- InP, biaxial ε$_∥$ = -0.5%, (001) plane: HSE computed band gap E$_g$ 1.06 eV; vs experimental value: unstrained InP (zinc blende, F-43m): band gap 1.34 eV (300 K)